Computed values

* amorphous SiO2 with 4.1 Si-CH3 per nm², methoxo(methyl)bis(methylcyclopentadienyl)hafnium adsorbed, 1.45 nm² cell: r2SCAN+rVV10 (remark: one patch of a glass that a learned potential made; the slab may have a lower form) shortest adsorbate–surface H–Si distance (H of the adsorbate, Si of the surface) 2.88 Å, adsorbate net charge from Bader analysis 0.01 e
* TiN(100) (clean surface), reaction WF6 → WF5* + F* at a full inhibitor layer of acetic acid (bound by AcOH → C2H3O2* + ½ H2; 5.6 per nm²), 1.78 nm² slab cell, gas phase at 10 Pa: transition-state theory on rev-vdW-DF2//r2SCAN+rVV10 (remark: not checked against measurements; from a constrained structure, not a true saddle; its electronic state is in doubt; other bonds change too; the adsorbed precursor is ionized, so this holds only at about one per cell; the inhibitors move aside, over an unknown barrier; with estimated vibrations) Arrhenius activation energy referenced to the adsorbed state at 400 °C 1.02 eV, log10 of the first-order rate constant for reaction of the adsorbed species, in s⁻¹, at 400 °C 3.3, log10 of the forward rate per site in s⁻¹ at 400 °C, ignoring the reverse reaction -3.1
* SF6 adsorbed on bare Cu(111), coverage 1.14 per nm², reacted: split into SF3 (unbound) and 3 × F (on Cu), 3 S-F bonds opened: rev-vdW-DF2 (remark: the same calculation in r2SCAN+rVV10 missed its lab check; other products may be lower) reactive adsorption energy E_ads vs. gas-phase adsorbate (more negative = stronger binding) -2.08 eV
* freestanding (010)-oriented HfO2 thin film 6 cation layers thick, cut from the ferroelectric orthorhombic Pca2_1 phase, polar along c, each face carrying 2 HF per 26 Å² surface cell: r2SCAN on r2SCAN+rVV10 geometries (remark: not checked against measurements) surface energy σ (mean of both faces, relative to the crystal and free HF at 0 K) -0.91 J m⁻², ΔE vs. bulk m-phase (P21/c) and free HF at 0 K -187.6 meV per cation, parent-crystal ΔE vs. bulk monoclinic (P21/c) 61.7 meV per cation, energy of adsorption on the initially bare film, per HF (negative when energetically favoured) -2.457 eV
* interstitial Be in amorphous SiO2, defect charge 0, energetically preferred site of each cell, arithmetic mean over cells: HSE06 on r2SCAN geometries (remark: not checked against measurements; a learned potential made the glass) insertion energy relative to an isolated Be atom -3.42 eV
* bare amorphous InGaZnO4, C atom (in C4H10Ga; bonded to 2 H, C and Ga; C-C 1.53 Å, C-Ga 1.96 Å) of reacted GaEt3 (split into C4H10Ga (on O) and C2H5 (on Ga)), coverage 0.86 per nm²: HSE06 ΔSCF on r2SCAN+rVV10 geometries (remark: not checked against measurements; one small patch, and a learned potential made the glass; other products may be lower) core-level C 1s binding-energy shift (relative to C bonded to 2 H, C and Ga in gaseous GaEt3) -0.47 eV
* gaseous IrF(NH2)⁺, triplet, cation of: amidofluoroiridium: ωB97X-D3(BJ) internuclear separation R(Ir–F) 1.805 Å, internuclear separation R(Ir–N) 1.817 Å, bond angle ∠(F–Ir–N) 150 degrees
* nitrogen-doped germanium (Fd-3m) with a substitutional dopant concentration of 6.8×10²⁰ cm⁻³ (1.56 at.%), ordered array of charge-neutral dopants, undoped r2SCAN cell parameters, dopant point group -43m: r2SCAN (remark: not checked against measurements) average distance from N to its nearest neighbors 2.147 Å, displacement of the N atom from its ideal lattice site 0.00 Å, average bond length of the replaced host atom before doping 2.458 Å
* freestanding (100)-oriented ZrO2 thin film 6 cation layers thick, cut from the ferroelectric orthorhombic Pca2_1 phase, polar along c, each face carrying 2 HCl per 26 Å² surface cell: r2SCAN+rVV10 (remark: not checked against measurements; sensitive to the arrangement of H; the k-mesh can miss a band edge) VBM depth below the mean vacuum level of the two faces 8.00 eV, electron affinity averaged over both surfaces 4.43 eV, calculated bandgap (counting any surface states) 3.57 eV
* gaseous NbCl3, name: niobium trichloride: r2SCAN-D4//ωB97X-D3(BJ) (remark: the singlet is spin-contaminated, so the true gap may differ much) singlet–triplet splitting ΔE_ST (singlet minus triplet, no ZPE) 0.18 eV
* wurtzite GaN with Ca on 12.5% of the cation sites and compensating vacancies on 4.17% of the N sites, stress-free, one quasi-random Ga42Ca6N46 cell: r2SCAN (remark: the same calculation in r2SCAN+rVV10 missed its lab check; the gap is narrow, which makes responses unsure) ordinary component of the high-frequency dielectric tensor, E ⊥ c 6.21, ε∞ (E ∥ c) 6.33
* an adatom of Al on free-standing monolayer 2H-MoTe2: r2SCAN+rVV10 + spin-orbit coupling (remark: such values missed their lab check) donor level (+/0) above E_v 0.69 eV, donor level (+/0) below E_c 0.35 eV, ε(+1/0) vs. vacuum -4.25 eV, acceptor level (0/-) above E_v 1.23 eV, acceptor level (0/-) below E_c -0.19 eV, ε(0/-1) vs. vacuum -3.72 eV
* Mo(NH3)Cl* decomposition to Mo(NH2)Cl* + H* over Mo/N-terminated β-Mo2N(001): RPBE//rev-vdW-DF2 (remark: this method puts whole depositions too far uphill; the program warned about an electronic state) ΔE of reaction with adsorbates at infinite separation -0.79 eV
* indium mononitride, Ge atom occupying an In lattice site (Ge_In), charge state +1, free-carrier scattering neglected, defect concentration 1 × 10²⁰ cm⁻³, directionally averaged: PBEsol (partly with r2SCAN force constants) + T-matrix and Boltzmann transport (remark: the same calculation in r2SCAN missed its lab check on dopants that give free carriers; the defect's scattering is probably a little low; the host's gap nearly or wholly closes in this functional) lattice thermal conductivity (T = 300 K, boundary mean free path Λ_b = 20 nm) 9.79 W m⁻¹ K⁻¹, lattice thermal conductivity (T = 300 K, boundary mean free path Λ_b = 100 nm) 22.0 W m⁻¹ K⁻¹, lattice thermal conductivity (T = 300 K, boundary mean free path Λ_b = 1000 nm) 42.8 W m⁻¹ K⁻¹
* cleavage by HF2⁻ in water of the Si–N bond of a corner Si(NH2)-NH unit in the silicon nitride cage cluster Si4(NH)6 with its remaining corners capped by H, associative attack at 1 molar etchant, with 3 more water molecules included explicitly: PBE0-D3(BJ)/SMD//B3LYP-D4 (remark: this method missed its lab check; in ωB97M-V/SMD it lies below a neighboring minimum, so is no barrier from that side) ΔG(isolated reactants → transition state 2) for cleavage of the Si–N bond at 25 °C -11.7 kJ/mol
* the gas-phase dissociation GeMe3F⁺ → GeMe3 + F⁺: ωB97M-V//ωB97X-D3(BJ) (remark: not checked against measurements) D(0 K) 13.57 eV